First-principles data

We ran HISS on GeSi2O6(001) (C2/c) (film 9.0 angstroms in thickness) and found that its CBM depth below vacuum is 5.06 eV.
We ran MS0 on the (11-20) surface of PbCdSnS3 (P3m1) (6.0 Å film) and found that its CBM depth below vacuum is 4.20 eV.
We ran r²SCAN+rVV10 on ZnInAsTe(11-20) (R3m) (film 8.6 angstroms in thickness) and found that its CBM depth below vacuum is 3.88 eV.
We ran rVV10 on an isolated sheet of Ta3TeI7 (P63mc) (number of layers: 2) (remark: doubtful) and found that its CBM depth below vacuum is 5.16 eV.
We ran PBEsol on YInSe3(11-20) (R3c) (film 10.6 angstroms in thickness) and found that its CBM depth below vacuum is 4.79 eV.
When the (11-20) surface of InGeGaTe3 (P3m1) (4.2 Å film) is calculated with WC, the CBM depth below vacuum is 4.33 eV.
When a neutral sulfur vacancy in a sheet of PtS2 (simulation box of 36 atoms) is calculated with PBEsol (remark: doubtful), the CBM depth below vacuum is 4.94 eV.
Experiment gives PbS (Fm-3m) an electron affinity of 4.6 eV (300 K). We ran PBEsol on PbS(11-20) (P63/mmc) (film 12.2 angstroms in thickness) and found that its CBM depth below vacuum is 3.82 eV.